With PBEsol on HSE06 geometries, we obtain for a vacancy of Si in diamond cubic Si (Fd-3m) (charge +1, spin 1/2, about D2d symmetry, nucleus: Si with 4 Si at 2.35 to 2.37 Å, 5.96 Å from the atom with the most spin, mean of 8 alike) (remark: the ground state is unsure; may not be the lowest state of this charge; not fully relaxed; not the lowest state that a search found; rough, as it's sensitive to the k-mesh; the isotropic part lacks core polarization) an isotropic ²⁹Si hyperfine coupling a of -3.42 MHz and an axial ²⁹Si hyperfine coupling b (A∥ = a + 2b) of -1.04 MHz.